First-principles data

Within LAK on r2SCAN geometries, the nearest metal to an H on metal at an O vacancy holding one H (charge +1) in amorphous indium gallium zinc oxide with an atomic ratio of In:Ga:Zn = 1:2:1 (remark: such values missed their lab check; a learned potential made the glass; some sites include a lasting rearrangement of the glass) is found to have a magnitude of the ⁶⁷Zn quadrupole coupling constant C_Q, averaged over 4 sites where the metal is Zn of 21.5 MHz, a smallest absolute ⁶⁷Zn quadrupole coupling constant C_Q among 4 sites occupied by Zn of 13.6 MHz, a max abs(C_Q) of ⁶⁷Zn over 4 sites where the atom is Zn of 35.1 MHz, a 1σ spread in the magnitude of C_Q(⁶⁷Zn) across 4 Zn sites of 9.4 MHz, a mean absolute ⁷¹Ga quadrupolar coupling constant C_Q over 18 sites where that atom is Ga of 20.8 MHz and a lowest absolute value of e²qQ/h (C_Q) for ⁷¹Ga among 18 such sites occupied by gallium of 3.7 MHz.

The nearest metal to an H on metal at an O vacancy holding one H (charge +1) in amorphous indium gallium zinc oxide with an atomic ratio of In:Ga:Zn = 3:1:1 was studied in LAK on r2SCAN geometries (remark: such values missed their lab check; a learned potential made the glass), where its magnitude of the ⁶⁷Zn quadrupole coupling constant C_Q, averaged over 6 sites where the metal is Zn equals 19.2 MHz, its smallest absolute ⁶⁷Zn quadrupole coupling constant C_Q among 6 sites occupied by Zn equals 9.0 MHz, its max abs(C_Q) of ⁶⁷Zn over 6 sites where the atom is Zn equals 31.8 MHz and its 1σ spread in the magnitude of C_Q(⁶⁷Zn) across 6 Zn sites equals 8.1 MHz.

A metal with a share of the trapped electrons at interstitial H (charge -1; with two electrons trapped on metals) in amorphous indium gallium zinc oxide with an atomic ratio of In:Ga:Zn = 5:1:3 was studied in r2SCAN (remark: such values missed their lab check; a learned potential made the glass; most sites may ionize in a larger cell; most sites include a lasting rearrangement of the glass; most sites are probably less stable than at charge +1), where its magnitude of the ⁶⁷Zn quadrupole coupling constant C_Q, averaged over 7 sites where the metal is Zn equals 17.8 MHz, its smallest absolute ⁶⁷Zn quadrupole coupling constant C_Q among 7 sites occupied by Zn equals 10.2 MHz, its max abs(C_Q) of ⁶⁷Zn over 7 sites where the atom is Zn equals 22.8 MHz and its 1σ spread in the magnitude of C_Q(⁶⁷Zn) across 7 Zn sites equals 5.3 MHz.

Within LAK on r2SCAN geometries, the metal atom (of those within 4 Å) whose 1s level changes most at an O vacancy (charge +2) in amorphous InZnO_x (In/Zn = 1/2) (remark: such values missed their lab check; a learned potential made the glass; some sites include a lasting rearrangement of the glass) is found to have a magnitude of the ⁶⁷Zn quadrupole coupling constant C_Q, averaged over 22 sites where the metal is Zn of 45.6 MHz, a smallest absolute ⁶⁷Zn quadrupole coupling constant C_Q among 22 sites occupied by Zn of 12.1 MHz, a max abs(C_Q) of ⁶⁷Zn over 22 sites where the atom is Zn of 56.4 MHz, a 1σ spread in the magnitude of C_Q(⁶⁷Zn) across 22 Zn sites of 12.6 MHz, a site-averaged ⁶⁷Zn quadrupolar coupling magnitude abs(C_Q) over 15 sites bonded to 3 O of 51.9 MHz and a site-averaged ⁶⁷Zn quadrupolar coupling magnitude abs(C_Q) over 7 sites bonded to 4 O of 32.1 MHz.

A metal with a share of the trapped electrons at an O vacancy holding one H (charge -1; with two electrons trapped on metals) in amorphous indium gallium zinc oxide with an atomic ratio of In:Ga:Zn = 2:1:2 was studied in HSE06 on r2SCAN geometries (remark: such values missed their lab check; a learned potential made the glass; most sites may ionize in a larger cell; some sites include a lasting rearrangement of the glass; most sites are probably less stable than at charge +1), where its magnitude of the ⁶⁷Zn quadrupole coupling constant C_Q, averaged over 5 sites where the metal is Zn equals 26.0 MHz, its smallest absolute ⁶⁷Zn quadrupole coupling constant C_Q among 5 sites occupied by Zn equals 14.1 MHz, its max abs(C_Q) of ⁶⁷Zn over 5 sites where the atom is Zn equals 36.2 MHz and its 1σ spread in the magnitude of C_Q(⁶⁷Zn) across 5 Zn sites equals 9.5 MHz.

Within HSE06 on r2SCAN geometries, the metal atom (of those within 4 Å) whose 1s level changes most at interstitial H (charge +1) in amorphous InZnO_x (In/Zn = 1/3) (remark: such values missed their lab check; a learned potential made the glass; some sites include a lasting rearrangement of the glass) is found to have a magnitude of the ⁶⁷Zn quadrupole coupling constant C_Q, averaged over 25 sites where the metal is Zn of 27.4 MHz, a smallest absolute ⁶⁷Zn quadrupole coupling constant C_Q among 25 sites occupied by Zn of 7.8 MHz, a max abs(C_Q) of ⁶⁷Zn over 25 sites where the atom is Zn of 57.4 MHz, a 1σ spread in the magnitude of C_Q(⁶⁷Zn) across 25 Zn sites of 14.6 MHz, a site-averaged ⁶⁷Zn quadrupolar coupling magnitude abs(C_Q) over 5 sites bonded to 3 O of 50.6 MHz and a site-averaged ⁶⁷Zn quadrupolar coupling magnitude abs(C_Q) over 20 sites bonded to 4 O of 21.7 MHz.

Within LAK on r2SCAN geometries, the metal atom (of those within 4 Å) whose 1s level changes most at an O vacancy (charge +2) in amorphous indium gallium zinc oxide with an atomic ratio of In:Ga:Zn = 1:1:4 (remark: such values missed their lab check; a learned potential made the glass; some sites include a lasting rearrangement of the glass) is found to have a magnitude of the ⁶⁷Zn quadrupole coupling constant C_Q, averaged over 17 sites where the metal is Zn of 47.0 MHz, a smallest absolute ⁶⁷Zn quadrupole coupling constant C_Q among 17 sites occupied by Zn of 19.5 MHz, a max abs(C_Q) of ⁶⁷Zn over 17 sites where the atom is Zn of 56.3 MHz, a 1σ spread in the magnitude of C_Q(⁶⁷Zn) across 17 Zn sites of 10.6 MHz and a site-averaged ⁶⁷Zn quadrupolar coupling magnitude abs(C_Q) over 13 sites bonded to 3 O of 51.4 MHz.